amorphous InGaZnO4 of low density (5.53 g/cm³), O atom (bonded to 1 In and 2 Ga; 3.07 Å from the defect) (the lower in coupling of 2 such) at an O vacancy (charge 0; the missing O was bonded to 1 Ga and 2 Zn; nearest metals Ga at 1.4 Å, Zn at 1.8 Å, Ga at 2.9 Å, Zn at 3.1 Å and Ga at 3.8 Å) / DFT (r2SCAN) (remark: such values missed their lab check; a learned potential made the glass) / ¹⁷O quadrupole coupling C_Q (eQV_zz/h): 5.04 MHz / EFG tensor asymmetry: 0.40